r²SCAN predicts that the H1 La1 Sn1 (001) surface in Cmcm, No. 63 has a workfunction of 3.41 eV.
r²SCAN gives L12 HfAl3 in Pm-3m a calculated energy band gap of 0.00 eV. As measured, HfAl3 (I4/mmm) has a band gap of 0 eV (metallic, no gap).